Calculated properties

F interstitial in amorphous In-Ga-Zn-O (In:Ga:Zn = 2:2:1), mean over sites, Fermi level at the conduction band minimum, against ½F2
functional: HISS
remark: a learned potential made the glass; not checked against measurements
defect formation energy E^f[X^q] for q = -1: -3.85 eV

CC(O)CHC(C)O adsorbed on Rh(211) with an O precoverage of 5.6 nm⁻², cell cross-section 1.07 nm^2
functional: rev-vdW-DF2
remark: this method missed its lab check on clean surfaces; the layer rearranges into a higher form than its reference, and a lower one may exist; the search may have missed a lower arrangement of the layer
energy of formation from CH4(g), H2O(g) and H2(g): 7.30 eV
E_ads − E_ads(clean surface), positive if weaker: 1.53 eV